Relaxed structures from a DFT study of Si on La's site next to a vacancy of O in La2O3 (P-3m1); at a 6-fold site of O

They can include metastable forms, forms that only their symmetry keeps from distorting, and reference structures, such as a clean host or a free molecule. Many lattices were held, and may come from another functional. Learned potentials proposed many of the starting structures, and made any amorphous part.

A supercell with the defect (27 La, 41 O and 1 Si atoms, charge +2, net moment 1 μB), relaxed in r2SCAN:
69
Lattice="9.8381 -3.408 0 1.9676 -10.224 -6.127 -1.9676 10.224 -6.127" pbc="T T T"
La 1.944 -1.147 -10.797
La -0.066 2.219 -10.757
La 7.846 -4.588 -10.712
La 5.889 -1.212 -10.706
O 1.958 1.157 -10.193
O 6.004 1.128 -10.095
O 9.846 -5.74 -10.028
O 3.888 -2.35 -10.047
O 7.895 -2.307 -10
O 9.841 -8.025 -8.26
O 1.946 -1.114 -8.322
O 5.878 -1.137 -8.254
O -0.02 2.322 -8.278
O 3.971 2.259 -8.349
O 7.907 2.354 -8.325
O 3.96 -4.606 -8.216
O 7.809 -4.586 -8.178
O 5.321 -8.26 -8.01
La 1.968 1.155 -7.757
La 1.947 -5.717 -7.658
La 9.837 -5.722 -7.661
La 3.905 -2.28 -7.657
La 5.963 1.157 -7.693
La 0.026 4.627 -7.715
La 3.918 4.568 -7.73
La 7.83 -9.179 -7.585
La 5.902 -5.789 -7.628
La 7.851 -2.278 -7.638
O 9.972 -10.352 -6.26
O -0.018 7.018 -6.255
O 7.795 -6.96 -6.217
O 1.996 3.447 -6.164
O 1.96 -3.34 -6.143
O 0.044 0.081 -6.12
O 3.859 0.063 -6.108
O 7.855 0.057 -6.074
O 5.882 3.385 -6.122
O 3.938 6.737 -6.055
O 6.236 -10.429 -5.996
O 5.899 -3.288 -5.97
O 7.516 6.581 -6.023
La 1.946 -1.068 -4.77
La -0.029 2.329 -4.843
La 3.973 2.272 -4.838
La 5.989 -8.049 -4.661
La 9.887 -7.896 -4.619
La 7.85 -4.487 -4.643
La 3.953 -4.393 -4.588
La 5.911 -1.123 -4.585
La 7.827 2.252 -4.587
La 2.02 5.634 -4.586
O 5.873 -5.707 -4.074
O 2 -5.675 -4.021
O 9.892 -5.604 -3.974
O 1.96 1.239 -3.976
O 7.995 -2.191 -3.922
O 3.825 -2.125 -3.883
O 5.805 1.194 -3.866
O -0.005 4.499 -3.936
O 3.907 4.385 -3.848
O 7.836 -4.545 -2.271
Si 1.958 1.188 -2.3
O 3.952 -4.444 -2.19
O 5.962 -1.198 -2.182
O 1.932 -0.445 -2.032
O 0.575 2.011 -1.92
La 9.846 -5.558 -1.509
La 7.976 -2.316 -1.488
La 3.92 -2.139 -1.466

A supercell with the defect (27 La, 41 O and 1 Si atoms, charge +2, net moment 1 μB), relaxed in HSE06:
69
Lattice="9.8381 -3.408 0 1.9676 -10.224 -6.127 -1.9676 10.224 -6.127" pbc="T T T"
La 1.931 -1.158 -10.781
La 7.843 -4.581 -10.711
La 5.875 -1.227 -10.694
La -0.068 2.235 -10.732
O 1.955 1.153 -10.193
O 6.013 1.122 -10.092
O 9.839 -5.747 -10.025
O 3.878 -2.35 -10.039
O 7.896 -2.303 -9.998
O 3.972 2.254 -8.35
O 9.837 -8.026 -8.26
O 1.935 -1.118 -8.321
O 5.872 -1.147 -8.253
O -0.02 2.33 -8.273
O 7.908 2.349 -8.32
O 3.969 -4.606 -8.215
O 7.807 -4.585 -8.177
O 5.317 -8.262 -8.049
La 1.967 1.15 -7.762
La 1.947 -5.713 -7.676
La 9.83 -5.726 -7.671
La 3.893 -2.28 -7.662
La 5.965 1.15 -7.702
La 0.034 4.635 -7.72
La 3.913 4.563 -7.732
La 7.828 -9.189 -7.586
La 5.907 -5.806 -7.646
La 7.851 -2.28 -7.647
O 10.03 -10.367 -6.274
O -0.023 7.092 -6.295
O 7.752 -6.992 -6.239
O 2.001 3.462 -6.171
O 1.956 -3.33 -6.143
O 0.035 0.094 -6.123
O 3.834 0.068 -6.117
O 7.847 0.052 -6.063
O 5.871 3.355 -6.113
O 6.265 -10.438 -6.009
O 7.5 6.558 -6.035
O 3.929 6.717 -6.002
O 5.902 -3.275 -5.929
La 1.939 -1.067 -4.768
La -0.037 2.337 -4.848
La 3.977 2.265 -4.841
La 5.994 -8.048 -4.641
La 9.893 -7.893 -4.598
La 7.841 -4.471 -4.62
La 3.962 -4.386 -4.571
La 5.916 -1.135 -4.566
La 7.805 2.241 -4.57
La 2.042 5.628 -4.572
O 5.871 -5.707 -4.059
O 2.002 -5.662 -4
O 9.879 -5.609 -3.979
O 1.953 1.244 -4.008
O 8.003 -2.189 -3.912
O 3.819 -2.121 -3.879
O 5.801 1.186 -3.858
O -0.008 4.513 -3.949
O 3.914 4.377 -3.85
O 7.824 -4.541 -2.264
Si 1.953 1.194 -2.335
O 3.956 -4.438 -2.185
O 5.972 -1.21 -2.176
O 1.922 -0.436 -2.071
O 0.573 2.018 -1.959
La 9.843 -5.555 -1.513
La 7.994 -2.313 -1.49
La 3.911 -2.126 -1.472

A supercell with the defect (27 La, 41 O and 1 Si atoms, charge +2, net moment 1 μB), relaxed in PBEsol:
69
Lattice="9.8381 -3.408 0 1.9676 -10.224 -6.127 -1.9676 10.224 -6.127" pbc="T T T"
La 1.929 -1.16 -10.773
La 7.841 -4.581 -10.713
La 5.871 -1.234 -10.692
La -0.072 2.236 -10.722
O 1.954 1.152 -10.179
O 6.015 1.116 -10.083
O 9.839 -5.744 -10.02
O 3.873 -2.35 -10.03
O 7.896 -2.302 -9.99
O 9.833 -8.024 -8.272
O 1.933 -1.121 -8.316
O -0.022 2.332 -8.273
O 3.977 2.253 -8.347
O 7.909 2.349 -8.323
O 3.973 -4.612 -8.214
O 7.807 -4.586 -8.181
O 5.87 -1.153 -8.25
O 5.333 -8.256 -8.066
La 1.969 1.15 -7.755
La 1.94 -5.712 -7.681
La 9.827 -5.73 -7.667
La 3.89 -2.286 -7.658
La 5.969 1.145 -7.697
La 0.038 4.638 -7.718
La 3.913 4.561 -7.73
La 7.832 -9.189 -7.585
La 5.914 -5.817 -7.649
La 7.853 -2.282 -7.641
O 10.029 -10.362 -6.281
O -0.026 7.109 -6.307
O 7.754 -7.002 -6.243
O 2.004 3.469 -6.175
O 1.949 -3.334 -6.146
O 0.031 0.098 -6.122
O 3.829 0.069 -6.118
O 7.846 0.053 -6.062
O 5.876 3.356 -6.11
O 6.265 -10.435 -6.006
O 7.496 6.564 -6.039
O 3.928 6.712 -5.977
O 5.905 -3.276 -5.912
La -0.039 2.341 -4.853
La 1.935 -1.068 -4.779
La 3.98 2.262 -4.845
La 6.001 -8.053 -4.633
La 9.895 -7.893 -4.597
La 7.838 -4.466 -4.621
La 3.967 -4.38 -4.57
La 5.916 -1.136 -4.569
La 7.802 2.242 -4.575
La 2.048 5.625 -4.572
O 5.871 -5.71 -4.052
O 2.006 -5.66 -3.994
O 9.875 -5.609 -3.98
O 1.951 1.242 -4.033
O -0.01 4.518 -3.952
O 8 -2.188 -3.913
O 3.819 -2.121 -3.885
O 5.806 1.18 -3.862
O 3.918 4.376 -3.851
O 7.823 -4.535 -2.265
Si 1.952 1.195 -2.347
O 3.96 -4.431 -2.186
O 5.968 -1.211 -2.177
O 1.92 -0.451 -2.085
O 0.559 2.03 -1.977
La 9.843 -5.554 -1.514
La 7.999 -2.305 -1.493
La 3.899 -2.117 -1.478

A supercell with the defect (27 La, 41 O and 1 Si atoms, charge +2, net moment 1 μB), relaxed in RPBE:
69
Lattice="9.8381 -3.408 0 1.9676 -10.224 -6.127 -1.9676 10.224 -6.127" pbc="T T T"
La 1.944 -1.159 -10.815
La -0.06 2.23 -10.79
La 7.842 -4.594 -10.71
La 5.884 -1.218 -10.71
O 1.951 1.153 -10.241
O 5.997 1.129 -10.118
O 9.843 -5.755 -10.039
O 3.883 -2.366 -10.044
O 7.9 -2.305 -10.019
O 3.963 2.261 -8.38
O 9.852 -8.03 -8.26
O 1.945 -1.109 -8.35
O 5.876 -1.132 -8.254
O -0.016 2.333 -8.302
O 7.901 2.35 -8.34
O 3.971 -4.604 -8.183
O 7.819 -4.574 -8.166
O 5.328 -8.25 -7.866
La 1.965 1.154 -7.784
La 3.911 4.563 -7.75
La 9.845 -5.727 -7.667
La 3.894 -2.273 -7.659
La 7.856 -2.266 -7.654
La 5.955 1.166 -7.716
La 0.023 4.633 -7.735
La 7.855 -9.193 -7.578
La 5.91 -5.788 -7.606
La 1.958 -5.72 -7.642
O 9.948 -10.35 -6.276
O -0.022 6.995 -6.265
O 7.832 -6.954 -6.217
O 1.957 -3.311 -6.152
O 2.002 3.445 -6.166
O 0.078 0.111 -6.116
O 3.827 0.084 -6.117
O 7.87 0.062 -6.076
O 5.868 3.371 -6.138
O 6.234 -10.467 -5.999
O 5.916 -3.265 -5.956
O 7.5 6.543 -6.039
O 3.926 6.705 -6.045
La -0.014 2.333 -4.859
La 3.979 2.272 -4.858
La 5.975 -8.049 -4.703
La 1.948 -1.038 -4.749
La 9.876 -7.879 -4.632
La 7.853 -4.479 -4.65
La 3.952 -4.387 -4.611
La 5.923 -1.13 -4.582
La 7.835 2.236 -4.585
La 2.032 5.622 -4.578
O 1.998 -5.67 -4.061
O 5.868 -5.71 -4.12
O 9.896 -5.59 -3.972
O 8.02 -2.183 -3.912
O 3.826 -2.115 -3.89
O 5.8 1.191 -3.858
O 1.972 1.28 -3.902
O 0.007 4.489 -3.921
O 3.911 4.365 -3.825
O 7.822 -4.551 -2.284
O 3.95 -4.45 -2.213
O 5.966 -1.215 -2.183
Si 1.967 1.198 -2.212
O 1.937 -0.457 -1.979
O 0.577 2.018 -1.791
La 9.837 -5.564 -1.507
La 7.978 -2.324 -1.485
La 3.918 -2.147 -1.47
